DFT results

Crystal & Space group & Theory & r²SCAN orientation-averaged coefficient of linear thermal expansion at 300 K [ppm/K] & r2SCAN average linear TEC in the range 300–1000 K [ppm/K] & r2SCAN Grüneisen parameter γ at 300 K & (∂P/∂T)_V at 300 K (r2SCAN) [MPa/K] & experiment \\
\hline
YB4 & P4/mbm & r²SCAN, quasi-harmonic to first order & 5.5 & 7.6 & 1.25 & 2.93 & linear thermal expansion coefficient = 7.68 10⁻⁶/K (293 to 1273 K) \\
ZrV(BO3)2 & R-3 & r²SCAN, quasi-harmonic to first order & 4.3 & 5.5 & 0.74 & 1.91 & - \\